First-principles data

When a vacant Ge site in rutile GeO2 [P42/mnm] (charge -2, spin 1, about Ci symmetry, nucleus: Ge with 6 O at 1.85 to 1.90 Å, 1.9 Å from the atom with the most spin, mean of 2 alike) is calculated with hybrid DFT (HSE06) (remark: the isotropic part lacks core polarization), the isotropic component of the germanium-73 hyperfine tensor is 5.86 MHz and the anisotropic ⁷³Ge hyperfine coupling constant b (A∥ = a + 2b) is -0.12 MHz.

When interstitial Ge in zinc-blende Si0.5Ge0.5 (an ordered alloy, charge +1, spin 1/2, about Cs symmetry, nucleus: Ge with 3 Si at 2.39 to 2.42 Å and 1 Ge at 2.48 Å, 3.19 Å from the atom with the most spin) is calculated with hybrid DFT (HSE06) (remark: this charge is never the stable one; the isotropic part lacks core polarization), the isotropic component of the germanium-73 hyperfine tensor is -19.1 MHz and the anisotropic ⁷³Ge hyperfine coupling constant b (A∥ = a + 2b) is -1.22 MHz.